Simulation summary

TaCl₅ on a (2×1)-O overlayer at threefold hollows on W(110), θ_O = 1/2 ML, undissociated, 0.88 molecules/nm² | rev-vdW-DF2 (remark: at best metastable, as a reacted form is lower in r2SCAN+rVV10) | shortest Ta(adsorbate)-O(surface) bond length 2.02 Å